DFT results

We ran DFT-r2SCAN on a Zn atom (bonded to 4 O at 1.94 to 1.99 Å) in amorphous InGaZnO4 (defect-free, quenched sample 5) (remark: such values missed their lab check; a learned potential made the glass) and found that its quadrupole coupling C_Q of ⁶⁷Zn is 24.2 MHz and its field-gradient asymmetry η is 0.07.